Formula; Symmetry; System; Theory; Mean transverse normal strain [%]
GaAlNP; P3m1; +3% uniaxial strain along [0001]; GGA-PBEsol; -0.585